Calculated properties

the first transition state in the aqueous cleavage of the Al-As bond of AlCl2(H2O)-AsH2 (a cluster model of AlAs) by H3PO4, 3 further explicit waters, etchant at 1 mol/L, a path on which the metal first binds the new group; at this point: H transfer; ωB97M-V/SMD//B3LYP-D4; Al-As Wiberg bond order (bond to the leaving group) 0.65; intrinsic atomic orbital charge on the central Al 1.03 e; intrinsic atomic orbital charge on the leaving As -0.10 e
gallium zinc oxide (amorphous, 2 Ga per 1 Zn), Zn atom (bonded to 5 O; 3.12 Å from the defect) at interstitial H (charge -1; as a hydroxyl; nearest metals Ga at 2.4 Å, Zn at 2.7 Å, Ga at 2.7 Å, Ga at 3.0 Å and Zn at 3.1 Å); HSE06 on r2SCAN geometries (remark: such values missed their lab check; a learned potential made the glass; metals trap two of the electrons); quadrupole coupling C_Q of ⁶⁷Zn 15.5 MHz
the aqueous conversion of [Co(C3H3O4)(H2O)5]²⁺ (octahedral, singlet, ligand bound by 1 carboxyl O, protonated at carboxyl O) to [Co(C3H3O4)(H2O)4]²⁺ (octahedral, singlet, ligand bound by 2 carboxyl O, protonated at carboxyl O), balanced by liquid water; ligand, in any protonation state: malonate; PBE0-D3(BJ)/SMD//B3LYP-D4 with no outer waters (remark: not checked against measurements); standard Gibbs energy change at 25 °C 2.5 kJ/mol
an O vacancy near the interface of Al2O3 on 4H-SiC(0001), 0.8 Å into the amorphous Al2O3 from interface 1, the Si face, (0001), of 4H-SiC against Al2O3; HISS (remark: one site in one model; a metastable level in HSE06; includes a wider rearrangement of the stack; the same calculation in HSE06 missed its lab check); transition level above valence band of 4H-SiC (+1/0) 1.40 eV; transition level above valence band of 4H-SiC (-1/-2) 3.00 eV